Compound	Space group	System	Theory	Lowest zone-center optical phonon frequency (negative if imaginary) [1/cm]
CuTaTi	P4/nmm	at 9 GPa	HSE06	110.0